[GGA-PBEsol] BaIrF6 (R-3m), -0.75% biaxial strain in the (11-20) plane: N(E) within ~0.2 eV of EF = 0.922 states/eV per atom, degree of spin polarisation around EF = -97.92 %, largest atomic spin magnetic moment = 0.549 μ_B, strain energy = 0.425 meV/atom, average in-plane stress (σxx + σyy)/2 (tensile > 0) = -0.737 GPa
[GGA-PBEsol] Nb3Mo3RuIr (Pmm2): N(E) within ~0.2 eV of EF = 0.968 states/eV per atom, Voigt–Reuss–Hill shear modulus = 105.6 GPa, Young's modulus (Voigt–Reuss–Hill average) = 279.5 GPa, νH = 0.323, isotropic aggregate VP = 5.983 km/s, aggregate shear-wave velocity VS = 3.058 km/s
[HSE] rhombohedral Ta2Co3Cu (#166), shear strain of +2.25% between the [0001] and [1-100] directions: N(E) within ~0.2 eV of EF = 0.346 states/eV per atom, strain energy = 2.274 meV/atom, shear stress σs = 2.546 GPa
[GGA-PBEsol] HfCuSn (F-43m), on the lattice of HfIrSn: N(E) within ~0.2 eV of EF = 0.550 states/eV per atom, mean Fermi velocity ⟨vF⟩ = 5.307 10⁵ m/s, unscreened plasma energy averaged over polarisation directions = 4.522 eV, ρ0λ averaged over transport directions = 13.13 10⁻¹⁶ Ω m²
[HSE] hexagonal YAuSn (#186): N(E) within ~0.2 eV of EF = 0.130 states/eV per atom
[LDA] tetragonal ZrNb2W (#123): N(E) within ~0.2 eV of EF = 1.287 states/eV per atom, mean Fermi velocity ⟨vF⟩ = 4.215 10⁵ m/s
[OFR2] orthorhombic La2OsPd (#38): N(E) within ~0.2 eV of EF = 0.411 states/eV per atom, mean Fermi velocity ⟨vF⟩ = 3.712 10⁵ m/s
[WC] orthorhombic RhAsTe (#31): N(E) within ~0.2 eV of EF = 0.143 states/eV per atom
[r²SCAN] L21 TiCu2Al, (001) plane strained biaxially by +1.6%, remaining dimensions unchanged: N(E) within ~0.2 eV of EF = 0.411 states/eV per atom, mean Fermi velocity ⟨vF⟩ = 5.177 10⁵ m/s, strain energy = 6.386 meV/atom, average in-plane stress (σxx + σyy)/2 (tensile > 0) = 4.667 GPa
[LDA] tetragonal Ti2GeAsTe2 (#115), lattice fixed to that of Ti2SiAsTe2: N(E) within ~0.2 eV of EF = 0.387 states/eV per atom
[TM] tetragonal Ti2TaMo3 (#99): N(E) within ~0.2 eV of EF = 1.157 states/eV per atom
[r2SCAN+rVV10] orthorhombic ZnCu3O4 (#25): N(E) within ~0.2 eV of EF = 0.229 states/eV per atom, degree of spin polarisation around EF = 12.70 %, largest atomic spin magnetic moment = 0.599 μ_B
[HSE] Ga4N3As (P3m1), +3% uniaxial strain along [1-100]: N(E) within ~0.2 eV of EF = 0.049 states/eV per atom, strain energy = 7.788 meV/atom, longitudinal stress in uniaxial tension (+) or compression (−) = 5.952 GPa
[OFR2] YMo2B6 (P6/mmm): N(E) within ~0.2 eV of EF = 0.475 states/eV per atom
[SOGGA] delta-AuSn (#194): N(E) within ~0.2 eV of EF = 0.318 states/eV per atom, mean Fermi velocity ⟨vF⟩ = 11.32 10⁵ m/s
[GGA-PBEsol] rhombohedral PdPtBr6 (#148), lattice fixed to that of NiPtBr6 (remark: doubtful: a missing or small moment may come from starting with too little spin, or none): N(E) within ~0.2 eV of EF = 0.716 states/eV per atom